Formula; Space group; Theory; Result
CaMg2Se3Te3Y3; Cm; MACE-MPA-0 (machine-learned potential); "Voigt–Reuss–Hill shear modulus 24.94 GPa; E_Hill 64.63 GPa; highest zone-center phonon frequency of the computed cell 190.8 cm^-1; CaYTeSe–MgYTeSe mixing energy (R3m endmembers as reference) 4.509 meV atom⁻¹; isotropic Poisson ratio (VRH) 0.296; polycrystalline P-wave velocity 4.088 km s⁻¹"
AgLiTi4; P4/mmm; MACE-MPA-0 (machine-learned potential); "Voigt–Reuss–Hill shear modulus 24.58 GPa; E_Hill 65.84 GPa; elastic stiffness c11 167.0 GPa; elastic stiffness c12 20.81 GPa; elastic stiffness c13 49.51 GPa; elastic stiffness c33 72.55 GPa"
2H-CuGaO2; P63/mmc; PET-OMAD-S (machine-learned potential); "Voigt–Reuss–Hill shear modulus 55.42 GPa; E_Hill 149.3 GPa; energy per atom referenced to the R-3m structure 0.16 meV atom⁻¹; isotropic Poisson ratio (VRH) 0.347; polycrystalline P-wave velocity 6.130 km s⁻¹; shear sound speed (polycrystalline) 2.968 km s⁻¹"
Cu2SSc2SeTe2; C2; PBEsol; "Voigt–Reuss–Hill shear modulus 32.58 GPa; E_Hill 83.44 GPa; isotropic Poisson ratio (VRH) 0.281; polycrystalline P-wave velocity 4.308 km s⁻¹; shear sound speed (polycrystalline) 2.379 km s⁻¹; elastic Debye temperature θD 285.9 K"
Ba2S6TiZr; Fm-3m; PBEsol; "Voigt–Reuss–Hill shear modulus 40.33 GPa; E_Hill 103.5 GPa; elastic stiffness c11 147.8 GPa; elastic stiffness c12 45.81 GPa; elastic stiffness c44 34.45 GPa; isotropic Poisson ratio (VRH) 0.284"
Hg6MgTe7; R3m; PBEsol; "Voigt–Reuss–Hill shear modulus 13.50 GPa; E_Hill 36.48 GPa; elastic stiffness c11 64.01 GPa; elastic stiffness c12 32.59 GPa; elastic stiffness c13 27.40 GPa; elastic stiffness c33 66.01 GPa"
CSbZr2; P6_3/mmc; MACE-MPA-0 (machine-learned potential); "Voigt–Reuss–Hill shear modulus 70.90 GPa; E_Hill 184.9 GPa; elastic stiffness c11 233.3 GPa; elastic stiffness c12 105.5 GPa; elastic stiffness c13 122.6 GPa; elastic stiffness c33 245.9 GPa"
PdPtAuCu2; Cm; EAM (force field); "Voigt–Reuss–Hill shear modulus 47.25 GPa; E_Hill 129.9 GPa; highest zone-center phonon frequency of the computed cell 201.6 cm^-1; Pd2AuCu2–Pt2AuCu2 mixing energy (C2/m endmembers as reference) 20.91 meV atom⁻¹; isotropic Poisson ratio (VRH) 0.375; polycrystalline P-wave velocity 3.960 km s⁻¹"
Ba2ErO6P; Fm-3m; MACE-MPA-0 (machine-learned potential); "Voigt–Reuss–Hill shear modulus 84.42 GPa; E_Hill 208.8 GPa; elastic stiffness c11 237.0 GPa; elastic stiffness c12 79.93 GPa; elastic stiffness c44 88.59 GPa; isotropic Poisson ratio (VRH) 0.237"
MoRhTaTi; F-43m; PET-OMAD-S (machine-learned potential); "Voigt–Reuss–Hill shear modulus 93.86 GPa; E_Hill 244.6 GPa; elastic stiffness c11 355.0 GPa; elastic stiffness c12 133.1 GPa; elastic stiffness c44 83.91 GPa; isotropic Poisson ratio (VRH) 0.303"
Al2O6SnZn; P-3m1; rVV10; "Voigt–Reuss–Hill shear modulus 55.30 GPa; E_Hill 138.5 GPa; elastic stiffness c11 275.9 GPa; elastic stiffness c12 106.0 GPa; elastic stiffness c13 54.68 GPa; elastic stiffness c33 71.22 GPa"
GaF3; R-3c; PBEsol; "Voigt–Reuss–Hill shear modulus 45.17 GPa; E_Hill 97.06 GPa; elastic stiffness c11 84.02 GPa; elastic stiffness c12 -19.40 GPa; elastic stiffness c13 33.69 GPa; elastic stiffness c33 129.5 GPa"
CaFO; C2/m; PBEsol; "Voigt–Reuss–Hill shear modulus 43.38 GPa; E_Hill 112.4 GPa; isotropic Poisson ratio (VRH) 0.295; polycrystalline P-wave velocity 6.806 km s⁻¹; shear sound speed (polycrystalline) 3.667 km s⁻¹"
Ge2Si3Sn; I-4m2; PET-MAD-S 1.6 (machine-learned potential); "Voigt–Reuss–Hill shear modulus 40.74 GPa; E_Hill 102.6 GPa; elastic stiffness c11 130.9 GPa; elastic stiffness c12 33.09 GPa; elastic stiffness c13 49.58 GPa; elastic stiffness c33 111.5 GPa"
Mg7Se6Te; R3m; MACE-MPA-0 (machine-learned potential); "Voigt–Reuss–Hill shear modulus 17.67 GPa; E_Hill 47.20 GPa; elastic stiffness c11 75.65 GPa; elastic stiffness c12 35.10 GPa; elastic stiffness c13 31.34 GPa; elastic stiffness c33 83.07 GPa"
AgBaGeZn2; I4mm; PET-MAD-S 1.6 (machine-learned potential); "Voigt–Reuss–Hill shear modulus 22.54 GPa; E_Hill 59.26 GPa; elastic stiffness c11 92.12 GPa; elastic stiffness c12 20.72 GPa; elastic stiffness c13 44.59 GPa; elastic stiffness c33 76.17 GPa"